First-principles data

Within HSE06, a Ga dangling bond with N_3 back-bonding and an added Cl, near the Si3N4/Al0.25Ga0.75N interface on the polar faces (cation-polar (0001) Al0.25Ga0.75N/Si3N4 interface #1, site 0.6 Å into Al0.25Ga0.75N) (remark: one site in one model; shallow levels aren't counted; a lower structure may be missing; the passivant also bonds to other atoms; the carrier is trapped on other atoms nearby) is found to have an equilibrium charge state with E_F = E_VBM of Al0.25Ga0.75N of 1 e and a stable charge q at the Al0.25Ga0.75N conduction-band edge Fermi level position of 0.00 e.